Simulation summary

the reaction cyclo[CCHCHCHCHCH]* + O* → cyclo[CCCHCHCHCH]* + OH* on Rh(100) was studied in r2SCAN+rVV10//rev-vdW-DF2 (remark: the same calculation in rev-vdW-DF2 missed its lab check), where its activation barrier from the separately adsorbed reactants equals 1.01 eV.

Within optB88-vdW//rev-vdW-DF2, MoO2Br2* + Al* → MoO2Br* + AlBr* on Mo(110) (14.3 Al/nm² precoverage) (1.12 nm² cell) (remark: the same calculation in rev-vdW-DF2 missed its lab check on clean surfaces' barriers; an adsorbed state may be short-lived; it may split as it lands) is found to have an activation barrier from the separately adsorbed reactants of 0.44 eV.